Simulation summary

GGA-PBEsol run on HfTa2 (space group Fd-3m) finished: a = 7.746 Å, D_calc = 15.45 g cm⁻³, average nearest-neighbor distance = 2.896 Å
GGA-PBE run on CuPt-ordered Ga0.5Al0.5As (space group R3m, no. 160), uniaxial strain ∥ [0001]: -3% finished: a = 4.093 Å, cell length c = 19.32 Å, D_calc = 4.382 g cm⁻³, average nearest-neighbor distance = 2.454 Å, minimum distance from As to its nearest neighbors = 2.444 Å, longest As bond length in the first coordination shell = 2.490 Å